DFT results

We ran GGA-PBEsol on HfTaVSi6 (space group P2) and found that its D(E) averaged from about 0.4 eV below to about 0.4 eV above E$_{F}$ is 0.293 states/eV per atom. We ran r²SCAN+D3(BJ) on WReTe4 (space group P-1) and found that its D(E) averaged from about 0.4 eV below to about 0.4 eV above E$_{F}$ is 0.313 states/eV per atom. We ran HSE on In on the Zn site in Ba$_{3}$Sr$_{3}$AgZn$_{2}$ intermetallic (space group P31m) (1 in 6) and found that its D(E) averaged from about 0.4 eV below to about 0.4 eV above E$_{F}$ is 1.017 states/eV per atom. When Ti2Pt3 (space group Fmmm) is calculated with optPBE-vdW, the D(E) averaged from about 0.4 eV below to about 0.4 eV above E$_{F}$ is 0.764 states/eV per atom. When La$_{2}$RhIn$_{8}$ intermetallic (space group P4/mmm) is calculated with rev-vdW-DF2 (remark: doubtful: the average over energy may be far from the value at the Fermi level itself, and can even change the other way), the D(E) averaged from about 0.4 eV below to about 0.4 eV above E$_{F}$ is 0.412 states/eV per atom. When Mo substituting for Nb in NbV2 (space group Fd-3m) (1 in 8) is calculated with r²SCAN, the D(E) averaged from about 0.4 eV below to about 0.4 eV above E$_{F}$ is 1.216 states/eV per atom. When I on the Se site (site 6 of 6) in titanium tin tantalum selenide TiSnTaSe$_{6}$ (space group P3m1) (1 in 24) is calculated with r²SCAN+D3(BJ), the D(E) averaged from about 0.4 eV below to about 0.4 eV above E$_{F}$ is 0.299 states/eV per atom. When Sn$_{2}$Si$_{4}$CGe$_{5}$ (space group R3) is calculated with HSE, the D(E) averaged from about 0.4 eV below to about 0.4 eV above E$_{F}$ is 0.041 states/eV per atom.